compound; space group; case; method; remark; result
cubic diamond (C); -; Fe at a substitutional site, neutral point defects, number density 1·10²⁰ cm⁻³; PBEsol (partly with r²SCAN force constants) + T-matrix and Boltzmann transport; "the same calculation in r2SCAN missed its lab check; from a small supercell, whose images affect the defect strongly"; "lattice thermal conductivity at 300 K (with only the defect's mass change) 683 W/(m K); lattice thermal conductivity at 300 K (with only the defect's force-constant change) 1030 W/(m K)"
cubic BAs; F-43m; Sb on B's site, neutral, 1e20 defects/cm³; r²SCAN + T-matrix and Boltzmann transport; "this method missed its lab check; rough, as its electronic state depends on the k-points; rough, as an atom is too loosely held to be harmonic"; "lattice thermal conductivity at 300 K (with only the defect's mass change) 143 W/(m K); lattice thermal conductivity at 300 K (with only the defect's force-constant change) 105 W/(m K)"
monoclinic HfO2; P2_1/c, monoclinic; Si at the Hf position, neutral, Si relaxed off the site, 1e20 defects/cm³, axes a < b < c; HSE06 (partly with r²SCAN force constants) + T-matrix and Boltzmann transport; "the same calculation in r2SCAN missed its lab check; the host's anharmonic force constants fit less well than usual"; "lattice thermal conductivity at 300 K (along a) 9.86 W/(m K); lattice thermal conductivity at 300 K (along b) 10.4 W/(m K); lattice thermal conductivity at 300 K (perpendicular to a and b) 8.63 W/(m K)"
zinc-blende SiC; -; Ge at the C position, defect conc. 1E20/cm3, q = +2, 2 unpaired e⁻, excl. free-carrier scattering; PBEsol (partly with r²SCAN force constants) + T-matrix and Boltzmann transport; "the same calculation in r2SCAN missed its lab check on dopants that give free carriers; the defect's scattering is probably a little low; leaves out scattering by the defect's spin or reorientation; may not be converged in the phonon mesh; rough, as its electronic state depends on the k-points"; "lattice thermal conductivity at 300 K (free paths limited by boundaries to 20 nm) 26.5 W/(m K); lattice thermal conductivity at 300 K (free paths limited by boundaries to 100 nm) 52.4 W/(m K); lattice thermal conductivity at 300 K (free paths limited by boundaries to 1000 nm) 81.6 W/(m K)"
zinc-blende InP; F-43m; O on P's site, charge -1, no free-carrier scattering; PBEsol (partly with r²SCAN force constants) + T-matrix and Boltzmann transport; "the same calculation in r2SCAN missed its lab check on dopants that give free carriers; the defect's scattering is probably a little low; from a small supercell, whose images affect the defect strongly"; "lattice thermal conductivity at 300 K (1e17 defects/cm³) 51.0 W/(m K); lattice thermal conductivity at 300 K (1e18 defects/cm³) 50.1 W/(m K); lattice thermal conductivity at 300 K (1e19 defects/cm³) 43.2 W/(m K); lattice thermal conductivity at 300 K (1e20 defects/cm³) 25.5 W/(m K); lattice thermal conductivity at 300 K (1e21 defects/cm³) 11.9 W/(m K)"
wurtzite BeO; -; Cr at the Be position, charge state -1, 5 unpaired electrons, free-carrier scattering neglected, defect concentration 1 × 10²⁰ cm⁻³, directionally averaged; PBEsol (partly with r²SCAN force constants) + T-matrix and Boltzmann transport; "the same calculation in r2SCAN missed its lab check on dopants that give free carriers; leaves out scattering by the defect's spin or reorientation"; lattice thermal conductivity at 300 K (with only the defect's mass change) 201 W/(m K)
alpha-Al2O3; R-3c, rhombohedral; Fe interstitial, defects of charge +2 at 1×10²⁰ cm⁻³, no scattering by free electrons or holes, mean over crystal directions; r²SCAN + T-matrix and Boltzmann transport; "this method missed its lab check on dopants that give free carriers; the defect's scattering is probably a little low"; "lattice thermal conductivity at 300 K (free paths limited by boundaries to 20 nm) 10.7 W/(m K); lattice thermal conductivity at 300 K (free paths limited by boundaries to 100 nm) 17.2 W/(m K); lattice thermal conductivity at 300 K (free paths limited by boundaries to 1000 nm) 25.7 W/(m K)"
zinc-blende GaAs; -; vacancy on Ga's site, defects of charge -3, ignoring scattering from mobile carriers; HSE06 (partly with r²SCAN force constants) + T-matrix and Boltzmann transport; "the same calculation in r2SCAN missed its lab check on dopants that give free carriers; the defect's scattering is probably a little low; the change in the bonds probably reaches beyond the atoms calculated; from a small supercell, whose images affect the defect strongly; a lower structure may have been missed; this charge state may not be the stable one"; "lattice thermal conductivity at 300 K (1e17 defects/cm³) 46.1 W/(m K); lattice thermal conductivity at 300 K (1e18 defects/cm³) 45.0 W/(m K); lattice thermal conductivity at 300 K (1e19 defects/cm³) 37.8 W/(m K); lattice thermal conductivity at 300 K (1e20 defects/cm³) 19.4 W/(m K); lattice thermal conductivity at 300 K (1e21 defects/cm³) 6.71 W/(m K)"
α-Ga2O3; R-3c, rhombohedral; As at the Ga position, charge state +2, free-carrier scattering neglected, defect concentration 1 × 10²⁰ cm⁻³; HSE06 (partly with r²SCAN force constants) + T-matrix and Boltzmann transport; "the same calculation in r2SCAN missed its lab check on dopants that give free carriers; the defect's scattering is probably a little low"; "lattice thermal conductivity at 300 K (perpendicular to c) 13.4 W/(m K); lattice thermal conductivity at 300 K (along c) 14.7 W/(m K)"
diamond cubic Si; Fd-3m, cubic; Al interstitial, charge state +1, free-carrier scattering neglected, defect concentration 1 × 10²⁰ cm⁻³; r²SCAN + T-matrix and Boltzmann transport; this method missed its lab check on dopants that give free carriers; lattice thermal conductivity at 300 K (with only the defect's force-constant change, as if it had no mass) 124 W/(m K)
MgO; Fm-3m; Cu on Mg's site, charge -1, no free-carrier scattering, 1e20 defects/cm³; r²SCAN + T-matrix and Boltzmann transport; this method missed its lab check on dopants that give free carriers; lattice thermal conductivity at 300 K (with only the defect's mass change) 46.0 W/(m K)
AlSb; F-43m; Ge on Sb's site, charge -1, no free-carrier scattering; r²SCAN + T-matrix and Boltzmann transport; "this method missed its lab check on dopants that give free carriers; the defect's scattering is probably a little low"; "lattice thermal conductivity at 300 K (1e17 defects/cm³) 62.8 W/(m K); lattice thermal conductivity at 300 K (1e18 defects/cm³) 62.3 W/(m K); lattice thermal conductivity at 300 K (1e19 defects/cm³) 58.1 W/(m K); lattice thermal conductivity at 300 K (1e20 defects/cm³) 41.7 W/(m K); lattice thermal conductivity at 300 K (1e21 defects/cm³) 19.4 W/(m K)"
w-AlN; -; Fe interstitial, charge state +2, free-carrier scattering neglected, defect concentration 1 × 10²⁰ cm⁻³; r²SCAN + T-matrix and Boltzmann transport; "this method missed its lab check on dopants that give free carriers; the defect's scattering is probably a little low"; "lattice thermal conductivity at 300 K (perpendicular to c) 176 W/(m K); lattice thermal conductivity at 300 K (along c) 162 W/(m K)"
zinc-blende InAs; -; Ca at the In position, charge state -1, free-carrier scattering neglected, defect concentration 1 × 10²⁰ cm⁻³; PBEsol (partly with r²SCAN force constants) + T-matrix and Boltzmann transport; "the same calculation in r2SCAN missed its lab check on dopants that give free carriers; the defect's scattering is probably a little low; the host's gap nearly or wholly closes in this functional"; lattice thermal conductivity at 300 K (with only the defect's force-constant change) 9.81 W/(m K)
alpha-Ge; -; As interstitial, defects of charge -1, ignoring scattering from mobile carriers; r²SCAN + T-matrix and Boltzmann transport; "this method missed its lab check on dopants that give free carriers; rough, as an atom is too loosely held to be harmonic"; "lattice thermal conductivity at 300 K (1e17 defects/cm³) 60.2 W/(m K); lattice thermal conductivity at 300 K (1e18 defects/cm³) 58.7 W/(m K); lattice thermal conductivity at 300 K (1e19 defects/cm³) 49.9 W/(m K); lattice thermal conductivity at 300 K (1e20 defects/cm³) 28.3 W/(m K); lattice thermal conductivity at 300 K (1e21 defects/cm³) 10.3 W/(m K)"
B3 AlAs; -; C at the Al position, charge 0, 1 unpaired e⁻, defect conc. 1E20/cm³; r²SCAN + T-matrix and Boltzmann transport; "this method missed its lab check; leaves out scattering by the defect's spin or reorientation; the change in the bonds probably reaches beyond the atoms calculated"; "lattice thermal conductivity at 300 K (free paths limited by boundaries to 20 nm) 7.77 W/(m K); lattice thermal conductivity at 300 K (free paths limited by boundaries to 100 nm) 18.3 W/(m K); lattice thermal conductivity at 300 K (free paths limited by boundaries to 1000 nm) 36.0 W/(m K)"
c-BN; -; Ta at the B position, uncharged, 2 unpaired e⁻; PBEsol (partly with r²SCAN force constants) + T-matrix and Boltzmann transport; "the same calculation in r2SCAN missed its lab check; leaves out scattering by the defect's spin or reorientation; rough, as a distortion around the defect is nearly unstable; the force constants are rough"; "lattice thermal conductivity at 300 K (1e17 defects/cm³) 866 W/(m K); lattice thermal conductivity at 300 K (1e18 defects/cm³) 846 W/(m K); lattice thermal conductivity at 300 K (1e19 defects/cm³) 702 W/(m K); lattice thermal conductivity at 300 K (1e20 defects/cm³) 313 W/(m K); lattice thermal conductivity at 300 K (1e21 defects/cm³) 63.2 W/(m K)"
bixbyite In2O3; Ia-3, cubic; Fe interstitial, defect conc. 1E20/cm3, q = +2, 4 unpaired e⁻, excl. free-carrier scattering; r²SCAN + T-matrix and Boltzmann transport; "this method missed its lab check on dopants that give free carriers; the defect's scattering is probably a little low; leaves out scattering by the defect's spin or reorientation; may not be converged in the phonon mesh; rough, as an atom is too loosely held to be harmonic"; lattice thermal conductivity at 300 K (with only the defect's force-constant change, as if it had no mass) 8.16 W/(m K)
B4 ZnO; -; Ga at the Zn position, defects of charge +1 at 1×10²⁰ cm⁻³, no scattering by free electrons or holes, mean over crystal directions; PBEsol (partly with r²SCAN force constants) + T-matrix and Boltzmann transport; "the same calculation in r2SCAN missed its lab check on dopants that give free carriers; the defect's scattering is probably a little low"; lattice thermal conductivity at 300 K (with only the defect's force-constant change) 42.5 W/(m K)
zinc-blende BP; -; Li interstitial, charge state +1, free-carrier scattering neglected, defect concentration 1 × 10²⁰ cm⁻³; PBEsol (partly with r²SCAN force constants) + T-matrix and Boltzmann transport; the same calculation in r2SCAN missed its lab check on dopants that give free carriers; lattice thermal conductivity at 300 K (with only the defect's force-constant change, as if it had no mass) 385 W/(m K)
beta-Si3N4; P6_3/m, hexagonal; Y at the Si position, charge state -1, free-carrier scattering neglected, defect concentration 1 × 10²⁰ cm⁻³; PBEsol (partly with r²SCAN force constants) + T-matrix and Boltzmann transport; "the same calculation in r2SCAN missed its lab check on dopants that give free carriers; the defect's scattering is probably a little low; this method makes the pure crystal's conductivity far too high"; "lattice thermal conductivity at 300 K (perpendicular to c) 37.4 W/(m K); lattice thermal conductivity at 300 K (along c) 67.8 W/(m K)"
cubic AlP; -; Be at the Al position, defects of charge -1, ignoring scattering from mobile carriers; PBEsol (partly with r²SCAN force constants) + T-matrix and Boltzmann transport; "the same calculation in r2SCAN missed its lab check on dopants that give free carriers; the defect's scattering is probably a little low"; "lattice thermal conductivity at 300 K (1e17 defects/cm³) 82.6 W/(m K); lattice thermal conductivity at 300 K (1e18 defects/cm³) 82.4 W/(m K); lattice thermal conductivity at 300 K (1e19 defects/cm³) 80.6 W/(m K); lattice thermal conductivity at 300 K (1e20 defects/cm³) 68.3 W/(m K); lattice thermal conductivity at 300 K (1e21 defects/cm³) 38.6 W/(m K)"
rutile SnO2; P42/mnm; Ti on Sn's site, neutral, 1e20 defects/cm³, averaged over directions; PBEsol (partly with r²SCAN force constants) + T-matrix and Boltzmann transport; the same calculation in r2SCAN missed its lab check; "lattice thermal conductivity at 300 K (free paths limited by boundaries to 20 nm) 10.1 W/(m K); lattice thermal conductivity at 300 K (free paths limited by boundaries to 100 nm) 18.5 W/(m K); lattice thermal conductivity at 300 K (free paths limited by boundaries to 1000 nm) 28.1 W/(m K)"
ZnInGaO4; R3m, rhombohedral; Fe at the Ga position, modeled as ordered, defect of charge +1 with 4 unpaired spins, ignoring phonon scattering by free carriers, mean over all directions; PBEsol (partly with r²SCAN force constants) + T-matrix and Boltzmann transport; "the same calculation in r2SCAN missed its lab check on dopants that give free carriers; the defect's scattering is probably a little low; leaves out scattering by the defect's spin or reorientation; the change in the bonds probably reaches beyond the atoms calculated; the real, disordered material conducts heat much less well"; "lattice thermal conductivity at 300 K (1e17 defects/cm³) 23.2 W/(m K); lattice thermal conductivity at 300 K (1e18 defects/cm³) 23.2 W/(m K); lattice thermal conductivity at 300 K (1e19 defects/cm³) 23.1 W/(m K); lattice thermal conductivity at 300 K (1e20 defects/cm³) 22.4 W/(m K); lattice thermal conductivity at 300 K (1e21 defects/cm³) 18.3 W/(m K)"